Simulation summary

1. initially bare β-Si3N4(10-10), after adsorbing 4.5 HBr per nm², 1.32 nm² cell: r²SCAN+rVV10 (remark: a rebuilt layer, which a real surface needn't reach; from a provisional projection) initial-state average ICOHP of the back bonds to N left unbroken, for surface Si that gains 1 added Br neighbours -9.27 eV, mean ICOHP of remaining silicon–nitrogen back bonds after the modification at surface Si attached to 1 added Br -8.10 eV